Calculated properties

HSE predicts that orthorhombic Na2FeTcF8 (sodium iron technetium fluoride) (Cmmm) has a calculated smallest direct band-gap energy Eg,dir of 3.58 eV. HSE gives triclinic PdScF6 (palladium scandium fluoride) (P-1) a calculated smallest direct band-gap energy Eg,dir of 2.79 eV.